* ordered ZnIn0.5Ga0.5PO (Pm, No. 6), 2/2 superlattice: r2SCAN meta-GGA average distance between In and its 2 nearest neighbours 2.176 Å, average distance between Ga and its 2 nearest neighbours 2.120 Å
* In2Ga2PN2Sb (C2, No. 5), 1/1 superlattice: r2SCAN meta-GGA average distance between In and its 2 nearest neighbours 2.237 Å, average distance between Ga and its 2 nearest neighbours 1.992 Å